Calculated properties

| Formula | Symmetry | Method | Remark | Result |
|---|---|---|---|---|
| HoFe3Ge2 | P63/mmc, #194 | r²SCAN | 4f moments left out; the magnetic order is undecided | maximum local moment m_max 2.79 Bohr magnetons; saturation magnetic polarisation Js 0.00 T; abs(P(EF)) 0.00 %; energy gain of the FM state over the most stable alternative spin configuration -3 meV per magnetic atom |
| VAl5 | P6322, #182 | r²SCAN | - | maximum local moment m_max 1.16 Bohr magnetons; saturation magnetic polarisation Js 0.00 T; abs(P(EF)) 0.00 %; energy gain of the FM state over the most stable alternative spin configuration -5 meV per magnetic atom |
| CrAl4 | Cm, #8 | r²SCAN | - | maximum local moment m_max 1.72 Bohr magnetons; saturation magnetic polarisation Js 0.00 T; abs(P(EF)) 0.00 % |
| La2MnSb4 | P-4m2, #115 | r2SCAN+rVV10 | - | maximum local moment m_max 4.07 Bohr magnetons; saturation magnetic polarisation Js 0.26 T; abs(P(EF)) 35 %; energy gain of the FM state over the most stable alternative spin configuration 5 meV per magnetic atom |
| FeSn16(BF4)7F28 | Cm, #8 | r2SCAN+rVV10 | the magnetic order is undecided | maximum local moment m_max 3.77 Bohr magnetons; saturation magnetic polarisation Js 0.05 T; energy gain of the FM state over the most stable alternative spin configuration 0.0 meV per magnetic atom |
| Ca7CoPt24O48 | Cmmm, #65 | r²SCAN | the magnetic order is undecided | maximum local moment m_max 2.60 Bohr magnetons; saturation magnetic polarisation Js 0.04 T; energy gain of the FM state over the most stable alternative spin configuration 0.0 meV per magnetic atom |
| Sr2Cu2CoO2Se2 | I4/mmm, #139 | r2SCAN+rVV10 | - | maximum local moment m_max 2.37 Bohr magnetons; saturation magnetic polarisation Js 0.00 T; energy gain of the FM state over the most stable alternative spin configuration -107 meV per magnetic atom |
| Li5Fe3Ti2O10 | P1, #1 | r2SCAN+U | - | maximum local moment m_max 3.94 Bohr magnetons; saturation magnetic polarisation Js 0.00 T; energy gain of the FM state over the most stable alternative spin configuration -21 meV per magnetic atom |
| GdThTe6 | Amm2, #38 | r²SCAN | - | maximum local moment m_max 7.07 Bohr magnetons |
| GdThSb2 | R-3m, #166 | r2SCAN+rVV10 | - | maximum local moment m_max 7.09 Bohr magnetons; saturation magnetic polarisation Js 0.00 T; abs(P(EF)) 0.00 %; energy gain of the FM state over the most stable alternative spin configuration -5 meV per magnetic atom |
| Na2CeMnO4 | P2/m, #10 | r2SCAN+U | - | maximum local moment m_max 4.26 Bohr magnetons; saturation magnetic polarisation Js 0.00 T; energy gain of the FM state over the most stable alternative spin configuration -2 meV per magnetic atom |
| Ti3FeAs2 | Pmc21, #26 | r²SCAN | - | maximum local moment m_max 2.40 Bohr magnetons; saturation magnetic polarisation Js 0.00 T; abs(P(EF)) 0.00 %; energy gain of the FM state over the most stable alternative spin configuration -10 meV per magnetic atom |